Computed values

crystal; functional; remark; log10 of an upper bound on the high-pressure rate constant in s⁻¹ at 200 °C; log10 of an upper bound on the high-pressure rate constant in s⁻¹ at 300 °C; log10 of an upper bound on the high-pressure rate constant in s⁻¹ at 400 °C
the gas-phase reaction Si(NH2)(OMe)3 → Si(OMe)3 + NH2; a collision-limit estimate on CCSD(T)//PBE0-D3(BJ); not checked against measurements; -34.8; -25.5; -19.1